DFT results

K$_2$Ni$_2$O$_3$ (I2$_1$3) by r2SCAN+U -> elastic shear modulus 6 GPa, Young's modulus of elasticity 16 GPa
Sn$_3$TeSe$_2$ (Pnma) by r2SCAN+rVV10 -> elastic shear modulus 17 GPa, Young's modulus of elasticity 42 GPa
Rb$_3$NaEr$_2$(IO$_3$)F$_9$ (R3m) by r²SCAN -> elastic shear modulus 25 GPa, Young's modulus of elasticity 63 GPa
V$_2$Mo$_2$O$_{11}$ (P1) by r2SCAN+U -> elastic shear modulus 46 GPa, Young's modulus of elasticity 118 GPa
LiMgBeBC$_2$ (Pmma) by r²SCAN -> elastic shear modulus 123 GPa, Young's modulus of elasticity 288 GPa
Tl$_5$SrTiNbSe$_8$ (P2$_1$2$_1$2) by r2SCAN+rVV10 -> elastic shear modulus 9 GPa, Young's modulus of elasticity 24 GPa
zinc(II) chloride (ZnCl$_2$) (Ibam) by r2SCAN+rVV10 -> elastic shear modulus 5 GPa, Young's modulus of elasticity 14 GPa
CmScRh$_2$ (P4/mmm) by r²SCAN -> elastic shear modulus 36 GPa, Young's modulus of elasticity 100 GPa